First-principles data

intermediate in the aqueous cleavage of the Al-F bond of AlF2(H2O)3-F by F⁻, 3 further explicit waters, etchant at 1 mol/L, a path on which the metal first binds the new group; at this point: with the bond whole and a new group other than water on the metal
functional: ωB97M-V/SMD//B3LYP-D4
Wiberg bond index of the Al–F bond to the leaving group: 0.48
net atomic charge of the aluminum centre from intrinsic atomic orbitals: 1.59 e
IAO charge on the leaving F: -0.65 e